First-principles data

With RPBE//rev-vdW-DF2, we obtain for cleavage of hydrogen from surface-bound CH<sub>3</sub>NC(CH<sub>2</sub>)N, with CH<sub>2</sub>NC(CH<sub>2</sub>)N and H both staying adsorbed, on NiSi<sub>2</sub>(111) terminated by silicon (remark: not checked against measurements) a reaction energy relative to isolated adsorbed species, without coadsorbate interactions of 0.57 eV.
Calculations on the dissociation step *CH<sub>3</sub>C(C)C → *CH<sub>3</sub>CC + *C on the (111) facet of Ir with optB88-vdW//rev-vdW-DF2 (remark: not checked against measurements) yield a reaction energy relative to isolated adsorbed species, without coadsorbate interactions of 0.10 eV.
Calculations on the reaction AlBrCl3* → AlCl3* + Br* on Al-terminated γ-TiAl(110) with r²SCAN+rVV10//rev-vdW-DF2 (remark: this method puts whole depositions too far uphill; the slab's lower magnetic state isn't used) yield a reaction energy relative to isolated adsorbed species, without coadsorbate interactions of -0.35 eV.
Calculations on the elementary step Al(CH<sub>3</sub>)Cl* + * → AlCl* + CH<sub>3</sub>* on Mo(321) with RPBE//rev-vdW-DF2 (remark: this method puts whole depositions too far uphill) yield a reaction energy relative to isolated adsorbed species, without coadsorbate interactions of -0.78 eV.
With rev-vdW-DF2, we obtain for the reaction Cu(iPr-amd)* → Cu(CH3CH(CH3)NC(CH3)NC(CH3)CH3)* + H* on Cu(111) (iPr-amd: N,N'-diisopropylacetamidinate) (remark: this method puts whole depositions too far uphill) a reaction energy relative to isolated adsorbed species, without coadsorbate interactions of -0.06 eV.
With r²SCAN+rVV10, we obtain for the reaction Si-N + NH3 → Si-NH2 + H-N of one molecule with one Si-N bond in hydrogenated amorphous silicon carbonitride (SiCN:H) with 39% H (modelled as Si36N22C28H54) (at one 1.79 Å bond picked for a low product, with the attacked Si bonded to 4 N, and the leaving N to 3 Si at angles of 112° and 127° to the bond) (remark: this method missed its lab check on reaction energies; the glass is a bond-switching model) an overall reaction energy from the free gas molecule and guest-free glass to the product (negative if downhill) of -1.19 eV.
Calculations on the reaction Ni(CH3NC(CH3)NCH2)* → Ni* + CH3NC(CH3)NCH2* on Ni-terminated δ-Ni2Si(100) (axes b < a < c) with optB88-vdW//rev-vdW-DF2 (remark: this method puts whole depositions too far uphill) yield a reaction energy relative to isolated adsorbed species, without coadsorbate interactions of -0.05 eV.
Calculations on the reaction N-H* + MoO2Cl2 → N-MoO2Cl* + HCl at a full inhibitor layer of benzotriazole (bound by benzotriazole + NH2* → C6H4N3* + NH3; 3.4 per nm²) on amorphous Si3N4 with 4.3 NH2 and 4.3 NH per nm² (1.16 nm² cell) with rev-vdW-DF2//r²SCAN+rVV10 (remark: not checked against measurements; its edge-sharing tetrahedra may be unusually reactive; one patch of a glass that a learned potential made; other bonds change too; the slab has a lower form) yield a reaction energy from the separated reactants to the separated products of 0.54 eV.
With rev-vdW-DF2 on r²SCAN+rVV10 geometries, we obtain for the reaction Si-O + H2 → Si-H + H-O of one molecule with one Si-O bond in amorphous carbon-doped silicon oxide (SiCOH) with a methyl/Si molar ratio of unity (represented by Si<sub>22</sub>C<sub>22</sub>O<sub>33</sub>H<sub>66</sub>) (averaged over 3 representative bonds) (remark: the same calculation in r2SCAN+rVV10 missed its lab check on reaction energies; the glass is a bond-switching model) an overall reaction energy from the free gas molecule and guest-free glass to the product (negative if downhill) of 1.19 eV.
With optB88-vdW//rev-vdW-DF2, we obtain for the surface reaction N<sub>2</sub>* → 2 N* over the Si-terminated (10-12) plane of TaSi<sub>2</sub> (remark: not checked against measurements; the surface itself rearranges) a reaction energy relative to isolated adsorbed species, without coadsorbate interactions of -2.52 eV.
Calculations on Al(CH3)Cl2* → AlCl2* + CH3* on Al/Rh-terminated RhAl(110) with optB88-vdW//rev-vdW-DF2 (remark: this method puts whole depositions too far uphill) yield a reaction energy relative to isolated adsorbed species, without coadsorbate interactions of 0.12 eV.
Calculations on the reaction SiF* → F* + Si* on Si-terminated hexagonal MoSi2(10-11) with optB88-vdW//rev-vdW-DF2 (remark: not checked against measurements) yield a reaction energy relative to isolated adsorbed species, without coadsorbate interactions of 0.07 eV.
With RPBE//r²SCAN+rVV10, we obtain for the reaction H* + H* → H2(g) (recombinative desorption) at an adatom and the nearest rest atom (N-H and In-H) on N-adatom 2×2 surface of InN(0001), covered with H (slab model with a 1.30 nm² lateral cell) (remark: not checked against measurements; a structure isn't fully relaxed) an energy of reaction to the separated products of 2.15 eV and a desorption energy E<sub>des</sub> (gaseous product) of -0.01 eV.
With RPBE//rev-vdW-DF2, we obtain for the dissociation of adsorbed CHNH into adsorbed CH and NH on the Si-terminated (112) surface of tetragonal WSi<sub>2</sub> (remark: not checked against measurements; the surface itself rearranges) a reaction energy relative to isolated adsorbed species, without coadsorbate interactions of -0.98 eV.
With optB88-vdW//rev-vdW-DF2, we obtain for the decomposition of surface-bound Co(PF<sub>3</sub>)<sub>3</sub> to surface-bound Co(PF<sub>3</sub>)<sub>2</sub> and PF<sub>3</sub> on silicon-terminated CoSi<sub>2</sub>(111) (remark: this method puts whole depositions too far uphill) a reaction energy relative to isolated adsorbed species, without coadsorbate interactions of -0.87 eV.
Calculations on the reaction O-H* + O-AlMeCl* → (O)2AlCl* + CH4 (later ligand exchange; following O-H* + AlMe2Cl → O-AlMeCl* + CH4; the grafted Al is bonded to one O and one OH of the surface) on amorphous SiO<sub>2</sub> with 4.1 OH/nm² (slab model with a 1.45 nm² lateral cell) with ωB97M-V//r²SCAN+rVV10 (remark: not checked against measurements; one patch of a glass that a learned potential made) yield an energy of reaction to the separated products of 0.08 eV, a reaction energy including product desorption, at the best site found of -0.31 eV, a reaction energy to the adsorbed products, before desorption of -0.21 eV and a desorption energy E<sub>des</sub> (gaseous product) of 0.30 eV.